r2SCAN run on cubic LaCoO3 finished: magnetic moment = 0.40 μB per atom [experimental value: LaCoO3 (perovskite, pseudocubic): saturation moment per atom 0.7 μB (10 K, per Co, at 25 kOe in plane; epitaxial film, tensile-strained on SrTiO3/Si(100), SQUID magnetometry)]
r2SCAN run on Sr3N2Te (P4/mmm, no. 123) finished: density = 4.55 g/cm3, energy of cohesion = 3.89 eV/atom, density of states at the Fermi level = 0.374 per eV per atom
r2SCAN+rVV10 run on ThIF3 (P21/m, no. 11) finished: shear modulus G = 14.3 GPa, E = 38.2 GPa
r2SCAN+rVV10 run on PbScO2F (Cmcm, no. 63) finished: formation enthalpy = -2.85 eV/atom
PBE run on Mg2HfTiO6 (R3) finished: formation enthalpy = -3.03 eV/atom
PBE run on Mg-Ti-Co-Be compound MgTi2Co4Be (P4/mmm, no. 123) finished: magnetic moment = 0.00 μB per atom
r2SCAN run on half-Heusler LiMgSb (F-43m) finished: volume = 24.3 Å³/atom
r2SCAN run on LiMgNiH6 (lithium magnesium nickel hydride) (F-43m, no. 216) finished: density = 2.54 g/cm3, formation energy with respect to competing phases = 43 meV per atom, energy of cohesion = 2.64 eV/atom, density of states at the Fermi level = 0.19 per eV per atom